DFT results

Cd<sub>2</sub>PbS<sub>2</sub>Te (No. 119), on the lattice of Cd2HgS2Te; DD-PBE0; computed E<sub>gap</sub>: 1.66 eV